r2SCAN on HSE06 geometries gives B on Ga's site next to Ca on Ga's site in wurtzite GaN [P63mc] (charge 0, spin 1/2, about Cs symmetry, nucleus: Ga with 4 N at 1.95 Å, 3.46 Å from the atom with the most spin) a nuclear quadrupole coupling constant (NQCC) of gallium-69 of 1.34 MHz and a Voronoi spin population of the atom of -0.002 electrons.